First-principles data

Ca3Hf5C5O3 (R3m) / DFT-r2SCAN (remark: the magnetic order is undecided) / magnetization M: 0.02 μ_B/atom
SrPd4Sn12 (Im-3) / r2SCAN+rVV10 / density: 7.66 g/cm³ / formation energy ΔE_cp relative to the most competing phases: 27 meV atom⁻¹ / cohesive energy E_c: 3.96 eV/atom / electronic DOS g(E_F): 0.43 per eV per atom
La4CuAu2As8 (P2) / DFT-r2SCAN / compression modulus: 71 GPa
CsLaSi2Te2O12 (P-3) / r2SCAN+rVV10 / enthalpy of formation: -2.26 eV/atom
Ca2Sc2O5 (Cmcm) / DFT-r2SCAN / depth of the hole polaron level: 1.79 eV
Ti2TaC2As2(0001) (P-3m1), slab: large / DFT-r2SCAN / E_ad of H using r²SCAN: 0.08 eV
Y3Ge8(114) (Immm) / DFT-r2SCAN / WF: 3.97 eV
AcRh (Cmcm) / DFT-r2SCAN / enthalpy of formation: -0.70 eV/atom
Gd2Si2O7 (Pnma) / DFT-r2SCAN / lowest optical phonon frequency at Γ: 65 1/cm
Sr4Ca4Co5Fe3O24 (P1) / DFT-r2SCAN / atomic volume: 10.8 Å3/atom
SrCaSn (Pnma) / DD-r2SCANH with spin-orbit coupling / DD-r2SCANH minimum direct gap minus fundamental gap: 0.00 eV
Co4Ni15OsPt20 (I4/m) / DFT-PBEsol / shear modulus: 111 GPa / Young's modulus (Y): 291 GPa
Ag2InTe3 (Imm2) / DFT-r2SCAN / magnetization M: 0.00 μ_B/atom
CeSmN2 (R-3m) / DFT-r2SCAN / compression modulus: 142 GPa
SrAl2O(BO3)2 (P21/m) / DFT-r2SCAN / calculated smallest valence-to-conduction band separation at the same k-point: 5.02 eV
Tl2Pb2O3 (R-3m) / vdW-DF3-opt2 / vacuum level offset ΔE_vac between the two sides of an isolated layer: 0.00 eV